Calculated properties

PBE gives a 2D sheet of Hf2SSe4Sn2Te3 (remark: doubtful) an E$_{vac}$ − E$_{F}$ of 5.55 eV.
r²SCAN+D3(BJ) gives Sn2PtSSe5 (Cm) an a-axis lattice constant of 6.484 Å, a b of 11.25 Å, a length of lattice vector c of 6.068 Å, a mass density of 6.449 g cm⁻³, an average distance from each atom to its closest neighbor of 2.507 Å and a lattice parameter β (conventional cell) of 91.39 degrees.
HSE06@PBE gives N substituting for O (site 2 of 2) in HfZrGe2O8 (I-4) (1 in 16) a calculated widest DOS gap near the Fermi level E$_{F}$ of 2.705 eV, a calculated energy separation between the highest filled and lowest empty states of 2.579 eV, a total spin moment m$_{s}$ of the cell of 1 Bohr magnetons and a maximum local spin moment of 0.274 Bohr magnetons.
rev-vdW-DF2 predicts that the point defect H$_{i}^{0}$ in CdI2-type FeI$_{2}$ (24-atom cell) has a maximum host-atom displacement Δr$_{max}$ of 0.754 Å.